First-principles data

1. orthorhombic In<sub>3</sub>B<sub>2</sub>SbAs<sub>4</sub> (space group Imm2), -3.6% strain along [100], no Poisson relaxation: PET-OMAD-S (machine-learned potential) energy difference ΔE with respect to the unstrained lattice 9.639 meV/atom, tension-positive uniaxial stress -3.816 GPa